DFT results

According to r2SCAN, La on Al's site next to Y on Al's site in alpha-Al2O3 (R-3c) (in its lowest form at each charge) (remark: the supercell may bias an open shell's anisotropy; not checked against measurements) has a slope of the formation energy with tensile biaxial strain in the (001) plane (charge +1, Fermi level at the valence band top) of -929 meV/%, a slope of the formation energy with tensile strain under uniaxial stress along [100] (charge +1, Fermi level at the valence band top, minimum over orientations) of -354 meV/% and a slope of the formation energy with tensile strain under uniaxial stress along [100] (charge +1, Fermi level at the valence band top, maximum over orientations) of -313 meV/%.